When TiN (space group P63/mmc, no. 194) (P63/mmc starting geometry) is calculated with LDA, the density of states within about 0.2 eV of the Fermi energy is 0.500 states/eV per atom and the mean Fermi velocity ⟨vF⟩ is 4.746 10⁵ m/s.
When Ta2CoRu5 (space group I4/mmm, no. 139) (6 GPa) is calculated with HSE06, the density of states within about 0.2 eV of the Fermi energy is 0.830 states/eV per atom.
When LaCu4Pd (space group F-43m, no. 216) is calculated with revTPSS, the density of states within about 0.2 eV of the Fermi energy is 0.547 states/eV per atom.
We ran OFR2 on NbVN2 (space group Imm2) (-1.2% uniaxial strain along [001]) and found that its density of states within about 0.2 eV of the Fermi energy is 0.122 states/eV per atom.
We ran WC on Pd2Cu2Zn (space group I4/mmm) (on the lattice of Pd2Au2Zn) and found that its density of states within about 0.2 eV of the Fermi energy is 0.329 states/eV per atom.
When PtAu2Zn (space group P4mm, no. 99) (with the lattice vectors of NiAu2Zn) is calculated with PBEsol, the density of states within about 0.2 eV of the Fermi energy is 0.252 states/eV per atom, the direction-averaged ωp is 7.188 eV, the intraband plasma energy for polarisation parallel to the basal plane is 6.778 eV, the intraband plasma frequency ωp (E ∥ c) is 7.946 eV, the bulk resistivity × MFP, directional mean is 10.72 10⁻¹⁶ Ω m² and the ρ0λ within the basal plane is 11.56 10⁻¹⁶ Ω m².
We ran rVV10 on HfSnSe4 (space group P2/m, no. 10) (with the lattice vectors of HfTiSe4) and found that its density of states within about 0.2 eV of the Fermi energy is 0.252 states/eV per atom.
We ran PBEsol on Sn2C (space group Fm-3m, no. 225) and found that its density of states within about 0.2 eV of the Fermi energy is 0.283 states/eV per atom and its mean Fermi velocity ⟨vF⟩ is 7.560 10⁵ m/s.